DFT results

* Sr2AgZn (#123): SevenNet-l3i5 (machine-learned potential) elastic stiffness c44 13.65 GPa, Poisson's ratio (Hill) 0.246, isotropic aggregate VP 2.992 km s⁻¹, polycrystalline shear wave velocity 1.737 km s⁻¹, θD^el 183.0 K
* Y3Sn4 (Cmcm): DFT (PBEsol) calculated band-gap energy 0.00 eV
* (1 1 0)-oriented LaNiAu2 surface (#63), 11.5 Å thick film: HISS (remark: doubtful: it includes the strain energy of another functional's geometry) surface energy 1.20 J/m^2
* Hf2Ir2Co2InGa (#115), neutral Ir vacancy (V_{Ir}), calculated in a cell of 32 atoms: DFT (PBEsol) maximum displacement of a host atom from its unrelaxed position 0.131 Å